Within r2SCAN+SOC, A15 Mo3Ir is found to have a D(E) averaged from about 0.4 eV below to about 0.4 eV above EF of 1.049 states/eV per atom.